First-principles data

Rb2Si4O9 (P-1), temperature: 300, mass of: Rb, mass: 223.0
functional: Boltzmann equation in the hybrid HSE06, with Rb's mass set to 223
orientationally averaged κph at T = 300 K from the BTE with HSE06 force constants and an artificial mass for one element: 1.31 W/m·K
κL along the highest-κL direction with one element's mass modified (BTE, HSE06, 300 K): 2.14 W/m·K
lattice thermal conductivity along the least conductive direction at 300 K (BTE, HSE06, atomic mass of one element changed): 0.51 W/m·K
HSE06 BTE anisotropy factor of κ_lat (max/min over directions) at T = 300 K with the mass of one atomic species changed: 4.22
isotopically pure κ_lat at 300 K (orientational average, phonon BTE, HSE06, mass substitution on one element): 1.32 W/m·K
average phonon linewidth-to-frequency ratio at 300 K from the HSE06 Boltzmann transport equation with the mass of one element altered: 6.49 %

GaAl2N3 (Cmc21), temperature: 300, grain: 20, mass of: Ga, mass: 27.0
functional: Boltzmann equation in the hybrid HSE06, with Ga's mass set to 27
orientationally averaged κph at T = 300 K from the BTE with HSE06 force constants and an artificial mass for one element: 250.52 W/m·K
κL along the highest-κL direction with one element's mass modified (BTE, HSE06, 300 K): 255.64 W/m·K
lattice thermal conductivity along the least conductive direction at 300 K (BTE, HSE06, atomic mass of one element changed): 241.37 W/m·K
HSE06 BTE anisotropy factor of κ_lat (max/min over directions) at T = 300 K with the mass of one atomic species changed: 1.06
isotopically pure κ_lat at 300 K (orientational average, phonon BTE, HSE06, mass substitution on one element): 255.30 W/m·K
average phonon linewidth-to-frequency ratio at 300 K from the HSE06 Boltzmann transport equation with the mass of one element altered: 0.21 %